crystal & symmetry & system & functional & result \\
\hline
ScInO3 & R3 & Ge substituting for In (site 1 of 2), 1 in 8 & SCAN+rVV10 & calculated widest band gap in the vicinity of the Fermi level 3.045 eV; calculated occupied-unoccupied gap 0.000 eV \\
ZnMg$_{2}$N$_{2}$ (110) & I4/mmm, #139 & film thickness 13.3 Å & DFT-LDA & CBM depth below vacuum 3.71 eV \\
Ni$_{7}$Fe$_{5}$ (100) & C2/m, #12 & film thickness 5.3 Å & PBEsol+SOC & surface formation energy 2.72 J/m2 \\
ordered Hg$_{0.2}$Zn$_{0.8}$S$_{0.4}$Te$_{0.6}$ (010) & Cm, #8 & film thickness 6.2 Å & DFT (PBEsol) & CBM depth below vacuum 3.73 eV \\
KCuFCl2 & I4/mcm & - & SevenNet-l3i5 (machine-learned potential) & average volume per atom 21.0 Å^3/atom \\
Al$_{3}$Ru$_{2}$ & I4/mmm, #139 & Cr$_\text{Al}$ (next to 6 Al and 8 Ru), substitution level 1/15 & DFT (PBEsol) & substitution energy 1.73 eV \\
TiHfGe & P4/nmm, #129 & neutral Ti$_\text{Ge}$, calculated in a cell of 24 atoms & DFT (r2SCAN) & mean outward displacement of first-shell atoms from the defect site 0.009 Å; maximum change in position of a host atom 0.052 Å \\
PtFe$_{4}$ (110) & I4/m, #87 & film thickness 13.8 Å & MACE-MPA-0 (machine-learned potential) & surface formation energy 2.44 J/m2 \\